α-cristobalite SiO$_{2}$(101) with 4.9 Q³ silanols/nm², O atom (in C6H15HfO3; bonded to C and Hf; one of 3 alike) of the adsorbed product of the step O-H* + Hf(OEt)4 → O-Hf(OEt)3* + EtOH, coverage 0.61 per nm² by PBEsol ΔSCF on r2SCAN+rVV10 geometries (remark: its lab check passed, but had no case like this; the product may have lower forms) -> E$_{B}$(O 1s) (adsorbate-free surface E$_{vac}$ = 0, calibrated to one experimental line) 536.74 eV, O 1s binding energy shift relative to the substrate peak -1.20 eV